DFT results

| formula | system | method | remark | result |
|---|---|---|---|---|
| the reaction Ru(acac)3* → Ru(acac)2* + acac* on Ru(10-15) precovered with 1.2 acac per nm² | 1.69 nm² cell, acac: acetylacetonate | RPBE//rev-vdW-DF2 | the barrier may be far too high, as the path may not begin at the reactant's lowest pose | transition-state energy referenced to the vapour-phase reactant 1.30 eV; coverage-induced shift of the transition-state energy from its clean-surface value, both relative to the gas phase 1.78 eV |
| clean W(110) | F atom (bonded to W of the surface) of reacted hexafluorobutadiene (split into 3 × F (on W) and C4F3 (on W)), coverage 0.88 × 10¹⁴ cm⁻² | RPBE ΔSCF on r2SCAN+rVV10 geometries | not checked against measurements; other products may be lower | EB(F 1s) plus adsorbate-free surface work function, minus EB of F bonded to C in gaseous C4F6 (F–C 1.31 Å) -6.12 eV |